{"compound": "Hf2GeSiSe2", "space_group": "P-4m2, no. 115", "system": "lattice parameters set to Hf2GeSiTe2 values", "method": "PBEsol", "density of states within about 0.2 eV of the Fermi energy [states/eV per atom]": 0.142}